{"compound": "ScMnCo2", "space_group": "Fm-3m", "method": "r2SCAN", "mass density [g/cc]": 6.83, "energy above the lowest-energy combination of other phases [meV per atom]": 75, "cohesive energy of the solid [eV atom⁻¹]": 4.36, "D(E_F) [per eV per atom]": 0.58}
{"compound": "Mg₂ScS₃", "space_group": "P-3m1", "method": "r²SCAN+rVV10", "mass density [g/cc]": 3.00, "energy above the lowest-energy combination of other phases [meV per atom]": 12, "cohesive energy of the solid [eV atom⁻¹]": 4.69, "D(E_F) [per eV per atom]": 0.18}
{"compound": "8H-carborundum", "space_group": "P6₃mc", "method": "r2SCAN", "mass density [g/cc]": 3.22, "energy above the lowest-energy combination of other phases [meV per atom]": -297, "cohesive energy of the solid [eV atom⁻¹]": 6.44, "measured": "SiC (hexagonal, P63mc): density 3.17 g/cm³ (single crystal, specific gravity); SiC (phase not stated): cohesive energy 1230 kJ/mol (298 K, enthalpy of atomization at 25 C)"}
{"compound": "CsBiO₃", "space_group": "P6₃/mmc", "method": "r²SCAN+rVV10", "mass density [g/cc]": 6.15, "energy above the lowest-energy combination of other phases [meV per atom]": 118, "cohesive energy of the solid [eV atom⁻¹]": 3.56}
{"compound": "CoAlB₂O₆", "space_group": "C2/c", "method": "r²SCAN+U", "mass density [g/cc]": 4.53, "energy above the lowest-energy combination of other phases [meV per atom]": 37}
{"compound": "(NF3)(CF4)", "space_group": "R3m", "method": "r²SCAN+rVV10", "mass density [g/cc]": 2.12, "energy above the lowest-energy combination of other phases [meV per atom]": 13, "cohesive energy of the solid [eV atom⁻¹]": 3.42}
{"compound": "Al₃AsS₃", "space_group": "Cm", "method": "r2SCAN", "mass density [g/cc]": 2.66, "energy above the lowest-energy combination of other phases [meV per atom]": 29, "cohesive energy of the solid [eV atom⁻¹]": 4.25}
{"compound": "Mg₃WO₆", "space_group": "Pc", "method": "r²SCAN+U", "mass density [g/cc]": 5.74}